Computed values

Task: estimate the r2SCAN+rVV10 result for Mg₂CdZnSe₄ (I4̄2m, #121).
Answer: heat of formation -1.11 eV/atom

Q: What does DD-r2SCANH with spin-orbit coupling give for Hf3GeO8 (P-43m)?
A: The computed E_gap is 6.92 eV.